formula	space group	method	result
B₂NiRuSr	P4/nmm	r2SCAN	shear modulus G 39 GPa; elastic modulus 101 GPa
Cl₂CsISn	Cm	r2SCAN with spin-orbit coupling	single-axis share of the spin texture at the conduction band minimum in r²SCAN 85 %; valence-band-edge valley splitting calculated with r²SCAN 0.000 meV